According to HSE06 on r2SCAN geometries, an O atom (bonded to 1 In, 1 Ga and 1 Zn; 3.21 Å from the defect) at interstitial H (charge +1; as a hydroxyl; nearest metals Ga at 2.6 Å, In at 2.7 Å, In at 2.7 Å, Zn at 3.2 Å and Ga at 3.2 Å) in In-Ga-Zn oxide (amorphous, 2:3:1 metal atomic ratio) (remark: such values missed their lab check; a learned potential made the glass; includes a lasting rearrangement of the glass; the sign means little, as η is near 1) has a C_Q (e²qQ/h) of ¹⁷O of -2.39 MHz.

At the LAK on r2SCAN geometries level, an O atom (bonded to 3 Ga; 3.87 Å from the defect) at an O vacancy (charge +2; the missing O was bonded to 3 Ga; nearest metals Ga at 2.1 Å, Ga at 2.2 Å, Ga at 3.0 Å, Ga at 3.1 Å and Ga at 3.3 Å) in amorphous Ga$_2$O$_3$ (remark: such values missed their lab check; a learned potential made the glass) shows a C_Q (e²qQ/h) of ¹⁷O of 5.37 MHz.

According to rev-vdW-DF2, C$_2$H$_5$ on Al/Cu-terminated θ-CuAl$_2$(101) has a net adsorbate charge (Bader partitioning of the electron density) of -0.66 e, an adsorption-induced work function change at a coverage of one adsorbate per 1.41 nm² of -0.12 eV and a harmonic ν$_{max}$ of the adsorbate of 2988 cm-1.

At the r2SCAN+rVV10 on rev-vdW-DF2 geometries level, an ordered monolayer of the carboxylic acid C7HF5O2 (R-COOH → RCOO* + ½ H2, R = pentafluorophenyl) on pristine W(110) (remark: this kind of calculation missed its lab check; at one density or more, a carboxylate has bent over, and binds through its carbon too) shows a surface density that minimises the energy per adsorbed molecule (2.83, 3.54 and 4.04 compared) of 4.04 molecules/nm².

At the r²SCAN level, Sn migration by the vacancy mechanism in IrO2 [P42/mnm] (on Ir's site, paired with a vacancy of Ir) (remark: not checked against measurements; a structure wasn't relaxed in its final electronic state; activation energies built on it missed their lab check) shows an activation energy for migration in three dimensions of 4.96 eV and a highest saddle-point energy for solute jumps, relative to the most stable solute–vacancy pair of 3.42 eV.

At the ωB97M-V/C-PCM//B3LYP-D4 level, the aqueous cleavage of the Si-Si bond of SiH2-SiH2 in the ring SiH2(SiH2)4 (a cluster model of amorphous silicon) by water (direct pathway with no adduct intermediate, in pure water, 3 extra water molecules treated explicitly) (remark: this method missed its lab check) shows a Gibbs energy change ΔG for forming the prereaction complex from the separated reactants at 25 °C of 23.8 kJ mol⁻¹, a G(TS1) − G(separated reactants), Si-O forms, Si-Si breaks, 2 H transfers, 25 °C of 128.0 kJ mol⁻¹, a ΔG(INT) relative to isolated reactants (bond cleaved, new group on central atom, T = 25 °C) of 113.6 kJ mol⁻¹, a G(TS2, 2 H transfers) − G(separated reactants) at 25 °C of 113.9 kJ mol⁻¹ and a G(product complex) − G(separated reactants) at 25 °C of -50.2 kJ mol⁻¹.

At the r2SCAN+rVV10 level, a shorted FeCAP made of (001)-oriented Pca21 ZrO$_2$ and W(110) electrodes (8 cation planes thick, bcc W strained to fit the film, abrupt single-domain model, polarization counted from cubic fluorite, with 1 O removed for each outermost cation at its top interface, polarized toward the top interface, planes counted from the interface that the polarization points away from) (remark: not checked against measurements) shows an electronic density of states D(E$_F$) in cation layer 1 of 0.11 per eV per cation, an electronic density of states D(E$_F$) in cation layer 2 of 0.0076 per eV per cation, an electronic density of states D(E$_F$) in cation layer 3 of 0.00051 per eV per cation, an electronic density of states D(E$_F$) in cation layer 4 of 9.9e-05 per eV per cation, an electronic density of states D(E$_F$) in cation layer 5 of 0.00059 per eV per cation and an electronic density of states D(E$_F$) in cation layer 6 of 0.0077 per eV per cation.

According to HSE06-D3(BJ)//r2SCAN+rVV10, the reaction O-H* + MgCp2 → O-Mg(C5H5)* + CpH (first ligand exchange) on hydroxylated α-Al2O3(0001), with 5.1 terminal OH and 5.1 bridging OH per nm² (1.37 nm² cell) has a theoretical energy gap of the unreacted thin slab including surface states of 6.73 eV, a slab HOMO energy vs. vacuum before reaction of -8.36 eV and a vacuum-referenced LUMO level of the slab prior to the reaction of -1.63 eV.

At the r²SCAN level, As on N's site in Al7BN8 [Cm] (an ordered alloy, on the 2a site with 1 B + 3 Al neighbours at a mean 1.83 Å) (remark: this charge state isn't settled) shows a d$_{NN}$(As–B) at q = 0 of 2.00 Å, an off-centre displacement of the As atom at charge 0 of 0.06 Å, a d$_{NN}$(As–B) at q = -2 of 2.00 Å and an off-centre displacement of the As atom at charge -2 of 0.05 Å.

At the ωB97M-V//r2SCAN+rVV10 level, the etch reaction 1/2 Fe2O3(s) + 3 Hhfac(g) → Fe(hfac)3(g) + 1.5 H2O(g) of bulk Fe2O3 [R-3c] (remark: only r2SCAN+rVV10 has a lab check's verdict; another spin state is close in energy) shows an overall reaction energy, normalized per atom removed of -0.30 eV.

At the HISS level, an O vacancy near the interface of monoclinic ZrO2(001) on amorphous SiO2 (6.2 Å into the amorphous SiO2 from interface 2, at a site bonded to 2 Si) (remark: one site in one model; shallow levels aren't counted; includes a wider rearrangement of the stack) shows a stable charge state (E$_F$ at VBM of monoclinic ZrO$_2$) of 2 e and a lowest-formation-energy charge state for E$_F$ at the conduction band edge of m-ZrO$_2$ of 0.00 e.

According to DD-RSH-CAM, a Ni$_\text{In}$ center in ordered In$_{0.25}$Al$_{0.75}$P [P$\bar{4}$3m, #215] (ordered alloy) (remark: this method missed its lab check) has a highest stable defect charge state of 0.00 e and a minimum stable charge state of -1 e.